low-density amorphous InGaZnO4 (5.53 g/cm³), O atom (bonded to 3 In and 1 Zn; 2.69 Å from the defect) at an O vacancy holding two H (charge 0; as two H on metals; the missing O was bonded to 3 In and 1 Ga; nearest metals Ga at 1.9 Å, In at 2.3 Å, In at 2.4 Å, In at 2.8 Å and In at 3.6 Å) by r²SCAN (remark: such values missed their lab check; a learned potential made the glass; includes a lasting rearrangement of the glass) => ¹⁷O NMR quadrupolar coupling parameter C_Q 3.26 MHz, electric-field-gradient (EFG) asymmetry η 0.44
amorphous In-Ga-Zn oxide (In:Ga:Zn = 3:2:1), O atom (bonded to 2 In and 1 Ga; 3.06 Å from the defect) at interstitial H (charge -1; as a hydroxyl; nearest metals Zn at 2.6 Å, Ga at 2.6 Å, In at 2.8 Å, Ga at 2.9 Å and Zn at 3.3 Å) by r²SCAN (remark: such values missed their lab check; a learned potential made the glass; metals trap two of the electrons, and in HSE06 such forms are almost never as stable as charge +1; includes a lasting rearrangement of the glass) => ¹⁷O NMR quadrupolar coupling parameter C_Q 5.25 MHz, electric-field-gradient (EFG) asymmetry η 0.52
a-InGaZnO (In:Ga:Zn = 4:1:1), O atom (bonded to 3 In; 2.93 Å from the defect) at interstitial H (charge +1; as a hydroxyl; nearest metals Zn at 2.5 Å, In at 2.6 Å, Ga at 2.6 Å, In at 2.7 Å and In at 3.0 Å) by r²SCAN (remark: such values missed their lab check; a learned potential made the glass) => ¹⁷O NMR quadrupolar coupling parameter C_Q 4.84 MHz, electric-field-gradient (EFG) asymmetry η 0.67
a-InGaZnO (In:Ga:Zn = 1:1:2), O atom (bonded to 1 In, 1 Ga and 1 Zn at 1.78 to 2.10 Å), undefected host, quenched structure no. 5 by HSE06 on r2SCAN geometries (remark: such values missed their lab check; a learned potential made the glass; the sign means little, as η is near 1) => ¹⁷O NMR quadrupolar coupling parameter C_Q -4.31 MHz
a-InGaZnO (In:Ga:Zn = 2:1:1), O atom (bonded to 2 In and 1 Ga at 1.93 to 2.17 Å), undefected host, quenched structure no. 1 by r2SCAN with semicore states (remark: such values missed their lab check; a learned potential made the glass) => ¹⁷O NMR quadrupolar coupling parameter C_Q 2.86 MHz
amorphous indium gallium oxide with an atomic In:Ga ratio of 2:1, O atom (bonded to 1 In and 3 Ga; 2.89 Å from the defect) at interstitial H (charge -1; as a hydroxyl; nearest metals Ga at 2.4 Å, In at 2.5 Å, Ga at 2.6 Å, In at 2.6 Å and In at 2.7 Å) by r²SCAN (remark: such values missed their lab check; a learned potential made the glass; metals trap two of the electrons, and in HSE06 such forms are almost never as stable as charge +1) => ¹⁷O NMR quadrupolar coupling parameter C_Q 2.58 MHz, electric-field-gradient (EFG) asymmetry η 0.87
a-InGaZnO (In:Ga:Zn = 4:2:3), O atom (bonded to 1 In and 2 Zn; to 2 In and 2 Zn without the defect; 2.71 Å from the defect) at an O vacancy holding one H (charge -1; as H on metal; the missing O was bonded to 3 In and 1 Zn; nearest metals In at 1.9 Å, In at 2.2 Å, In at 2.2 Å, In at 2.4 Å and Zn at 2.9 Å) by r²SCAN (remark: such values missed their lab check; a learned potential made the glass; it may ionize in a larger cell; metals trap two of the electrons, and in HSE06 such forms are almost never as stable as charge +1) => ¹⁷O NMR quadrupolar coupling parameter C_Q 3.84 MHz, electric-field-gradient (EFG) asymmetry η 0.84
a-InGaZnO (In:Ga:Zn = 1:2:1), O atom (bonded to 1 In and 2 Ga; 2.87 Å from the defect) at an O vacancy holding one H (charge -1; as H on metal; the missing O was bonded to 1 In and 2 Ga; nearest metals In at 1.6 Å, Ga at 1.7 Å, Ga at 2.0 Å, Zn at 3.4 Å and In at 3.8 Å) by HSE06 on r2SCAN geometries (remark: such values missed their lab check; a learned potential made the glass; metals trap two of the electrons, and in HSE06 such forms are almost never as stable as charge +1) => ¹⁷O NMR quadrupolar coupling parameter C_Q 5.69 MHz